First-principles data

r2SCAN run on (101)-oriented tetragonal zirconium oxysulfide surface, S termination above O finished: surface formation energy = 1.23 J/m²
r2SCAN with HSE06 band edges run on Ba2VN3 [Cmce, #64] finished: Fermi-level limit for hole doping measured upward from the top of the valence band = 0.37 eV, n-type doping limit (E_CBM − EF) = -0.63 eV
HSE06 run on Y0.75Sc0.25VO4 [I41/a], random alloy finished: calculated Eg = 4.35 eV
r2SCAN with HSE06 band edges run on KErO2 [R-3m, #166], Ba substitutional on K (remark: further charges may be stable) finished: number of unpaired electrons per defect of charge +1 = 0.00, number of unpaired electrons per defect of charge 0 = 1
r2SCAN+rVV10 run on KSnH [P21/m, #11] finished: calculated monolayer band gap = 0.92 eV, calculated minimum direct band gap of the monolayer = 1.32 eV, calculated Eg (monolayer, with SOC) = 0.87 eV
r2SCAN+rVV10 with HSE06 band edges run on antimony telluride [C2/m, #12], missing Sb atom, site 4i at 0.02 0 0.29, in the growth that favours it most finished: formation energy (EF = Eg/2) = 0.35 eV
r2SCAN+U run on Sr0.75Ca0.25V3O7 [Pnma, #62], configurationally random alloy finished: alloy mixing energy E_mix = 2.3 meV per atom, interaction parameter of mixing Ω_mix = 0.133 eV per shared site, spin magnetisation per atom = 0.00 Bohr magnetons per atom, ρ_calc = 3.81 g/cm3, volume in excess of the Vegard's law prediction = -0.5 %
HSE06 run on (001)-oriented CdIn2SiAs4 surface [I-42m, #121], a half layer of In termination above 2 As, from the bulk band edges finished: E_vac − E_CBM = 3.95 eV